Computed values

tetragonal Mn6Rh5Pt5Zn4 in P4/m by PBE → ΔE_f -0.38 eV per atom
Tl4CuO2I2 in Fmmm by r²SCAN+rVV10 → ΔE_f -0.66 eV per atom
MgMn2O4 in Pm by r²SCAN+U → ΔE_f -2.21 eV per atom
cubic Li3CuSiSe4 in P-43m by HSE06 → ΔE_f -0.73 eV per atom
tetragonal Y2RuPd3Si4 in P-4m2 by r2SCAN → ΔE_f -0.97 eV per atom
cubic NbVCo4 in F-43m by LDA → ΔE_f -0.17 eV per atom
trigonal EuB2O3F2 in P31m by HSE06+D3 → ΔE_f -3.10 eV per atom
I in C2/m by r²SCAN+D3 → ΔE_f 0.02 eV per atom